When a neutral Te vacancy (site 1 of 4) in CdZn3Te4 (space group R3m) (32-atom cell, from the pure elements) is calculated with DFT-r2SCAN, the defect formation enthalpy ΔH_f is 3.14 eV.
We ran DFT-PBEsol on a neutral Ge vacancy (site 1 of 3) in La2Pd3Ge5 (space group C2/c) (40-atom cell, from the pure elements) and found that its defect formation enthalpy ΔH_f is 1.46 eV.
When a neutral Ag-on-In antisite (9-fold site) in Ag9In4 (space group P-43m) (52-atom cell, Ag-rich) is calculated with DFT-HSE06 (remark: doubtful: it includes the strain energy of another functional's geometry), the defect formation enthalpy ΔH_f is -0.28 eV.
We ran MACE-MPA-0+D3(BJ) (machine-learned potential) on a neutral Sb interstitial in In4Al2As5Sb (space group P3m1) (36-atom cell, from the pure elements) (remark: doubtful: the cell, or its vacuum, may be too small for this result) and found that its defect formation enthalpy ΔH_f is 1.53 eV.
When the neutral O interstitial (O_i) in Al8Ni6Zn (space group R-3) (60-atom simulation cell, with respect to the elemental phases) is calculated with DFT-HSE06 (remark: doubtful: it includes the strain energy of another functional's geometry), the defect formation enthalpy ΔH_f is -1.80 eV.
When a neutral N vacancy (V_N) (site 1 of 4) in CN4NbZr4 (space group R3m) (30-atom simulation cell, with respect to the elemental phases) is calculated with DFT-PBEsol (remark: doubtful: it relaxed to a cell whose proportions differ from the given one's by over 8%), the defect formation enthalpy ΔH_f is 3.25 eV.
We ran vdW-DF-C09 on a neutral Ag-on-La antisite in CaLaAgSe3 (space group Cmcm) (36-atom cell, from the pure elements) (remark: doubtful: it includes the strain energy of another functional's geometry) and found that its defect formation enthalpy ΔH_f is 6.74 eV.
We ran DFT-HSE06 on a neutral As vacancy (V_As) (3-fold site) in As2CoHfY (space group P6_3mc) (30-atom simulation cell, with respect to the elemental phases) (remark: doubtful: it includes the strain energy of another functional's geometry) and found that its defect formation enthalpy ΔH_f is 4.98 eV.
We ran PET-OMat-S (machine-learned potential) on a neutral Mn-on-Ni antisite (Mn_Ni) (site 2 of 5) in AsMnNi14 (space group P4/mmm) (32-atom simulation cell, with respect to the elemental phases) and found that its defect formation enthalpy ΔH_f is -0.47 eV.
We ran MACE-MPA-0 (machine-learned potential) on a neutral O vacancy (V_O) (site 1 of 2) in K2O4Zn3 (space group C2/c) (36-atom simulation cell, with respect to the elemental phases) and found that its defect formation enthalpy ΔH_f is 4.09 eV.
We ran PET-MAD-S 1.6 (machine-learned potential) on a neutral Pt-on-Ir antisite (Pt_Ir) in CaIrPtSi2 (space group P4/nmm) (30-atom simulation cell, with respect to the elemental phases) and found that its defect formation enthalpy ΔH_f is 0.01 eV.
We ran r²SCAN+SOC on a neutral Y-on-Sc antisite in YScAgCu (space group P4mm) (32-atom cell, from the pure elements) (remark: doubtful: it includes the strain energy of another functional's geometry) and found that its defect formation enthalpy ΔH_f is 0.07 eV.
We ran DFT-HSE06 on a neutral Sr-on-Ba antisite (Sr_Ba) in Ba4Ca3Sr (space group P4/mmm) (32-atom simulation cell, with respect to the elemental phases) (remark: doubtful: it includes the strain energy of another functional's geometry) and found that its defect formation enthalpy ΔH_f is 0.01 eV.
When a neutral Ni vacancy (V_Ni) in NiSi4Ti (space group C2/m) (36-atom simulation cell, with respect to the elemental phases) is calculated with rev-vdW-DF2 (remark: doubtful: it includes the strain energy of another functional's geometry), the defect formation enthalpy ΔH_f is 1.93 eV.
When a neutral Ca-on-Sc antisite (Ca_Sc) (site 1 of 2) in CaSc4Se5 (space group C2/m) (30-atom simulation cell, with respect to the elemental phases) is calculated with MACE-MPA-0 (machine-learned potential), the defect formation enthalpy ΔH_f is -0.64 eV.
When a neutral Mo-on-Al antisite (Mo_Al) (site 4 of 4) in Ag2Al4MoNb (space group Pmm2) (32-atom simulation cell, with respect to the elemental phases) is calculated with DFT-r2SCAN, the defect formation enthalpy ΔH_f is 0.41 eV.
When a neutral Pt-on-Rh antisite (Pt_Rh) (site 2 of 3) in MnPtRh6 (space group Pmmm) (32-atom simulation cell, with respect to the elemental phases) is calculated with r²SCAN+rVV10 (remark: doubtful: it includes the strain energy of another functional's geometry), the defect formation enthalpy ΔH_f is -0.24 eV.
When a neutral Ag-on-Au antisite (9-fold site) in Au8Ag3Ga2 (space group Cmmm) (26-atom cell, from the pure elements) is calculated with r²SCAN+SOC, the defect formation enthalpy ΔH_f is 0.25 eV.
When a neutral Se vacancy (site 2 of 4) in Pt5SSe4Te5 (space group P3m1) (45-atom cell, from the pure elements) is calculated with DFT-r2SCAN (remark: doubtful: it includes the strain energy of another functional's geometry), the defect formation enthalpy ΔH_f is 1.08 eV.
We ran DFT-PBEsol on a neutral Ge vacancy (V_Ge) (site 2 of 2) in CGe2Si3 (space group P3m1) (24-atom simulation cell, with respect to the elemental phases) (remark: doubtful) and found that its defect formation enthalpy ΔH_f is 1.60 eV.
When a neutral Li-on-Na antisite (Li_Na) in H2LiNaS2 (space group C2) (24-atom simulation cell, with respect to the elemental phases) is calculated with PBEsol+D3 (remark: doubtful: it includes the strain energy of another functional's geometry), the defect formation enthalpy ΔH_f is 0.00 eV.
When a neutral La vacancy (V_La) (next to 6 B, 2 La and 12 Ni) in BGaLaNi3 (space group P-31m) (36-atom simulation cell, with respect to the elemental phases) is calculated with BEEF-vdW (remark: doubtful: it includes the strain energy of another functional's geometry), the defect formation enthalpy ΔH_f is 1.32 eV.
When a neutral Sc vacancy (V_Sc) (site 1 of 2) in Ge2PSc6Te3 (space group C2/m) (36-atom simulation cell, with respect to the elemental phases) is calculated with r²SCAN+SOC (remark: doubtful: it includes the strain energy of another functional's geometry), the defect formation enthalpy ΔH_f is 3.58 eV.
We ran PET-OMAD-S (machine-learned potential) on a neutral Zn-on-Si antisite (Zn_Si) in Nb4SiZn (space group P4/mcc) (24-atom simulation cell, with respect to the elemental phases) and found that its defect formation enthalpy ΔH_f is 1.91 eV.
We ran MS0 on a neutral Li interstitial in Sc2MnS4 (space group Fd-3m) (28-atom cell, from the pure elements) (remark: not the ground state; doubtful: it includes the strain energy of another functional's geometry) and found that its defect formation enthalpy ΔH_f is -0.08 eV.
When a neutral O interstitial in Zr4CO (space group Pnc2) (24-atom cell, from the pure elements) is calculated with r²SCAN+D3(BJ), the defect formation enthalpy ΔH_f is -5.66 eV.
When a neutral S-on-Se antisite (S_Se) in a sheet of SSeSn (24-atom simulation cell, with respect to the elemental phases) is calculated with DFT-PBEsol, the defect formation enthalpy ΔH_f is -0.16 eV.
When a neutral Se vacancy (site 3 of 7) in TaMo3Se7Te (space group Cm) (24-atom cell, from the pure elements) is calculated with rev-vdW-DF2 (remark: doubtful: it includes the strain energy of another functional's geometry), the defect formation enthalpy ΔH_f is 2.90 eV.
We ran DFT-PBEsol on a neutral Ca-on-Ru antisite (Ca_Ru) in Ca3Ga4Ru4 (space group I-43m) (33-atom simulation cell, with respect to the elemental phases) and found that its defect formation enthalpy ΔH_f is 1.34 eV.
When a neutral Se vacancy (V_Se) (next to 1 Ti and 2 Zr) in Se10Sn2TiZr2 (space group C2/m) (30-atom simulation cell, with respect to the elemental phases) is calculated with HSE06+D3(BJ) (remark: doubtful: it includes the strain energy of another functional's geometry), the defect formation enthalpy ΔH_f is 3.31 eV.
When a neutral S vacancy (V_S) in Ga2In2S3Se3 (space group R3) (40-atom simulation cell, with respect to the elemental phases) is calculated with DFT-HSE06 (remark: doubtful: it includes the strain energy of another functional's geometry), the defect formation enthalpy ΔH_f is 2.47 eV.
When the neutral H interstitial (H_i) in CuMoZr2 (space group Fm-3m) (32-atom simulation cell, with respect to the elemental phases) is calculated with r²SCAN+rVV10, the defect formation enthalpy ΔH_f is -0.35 eV.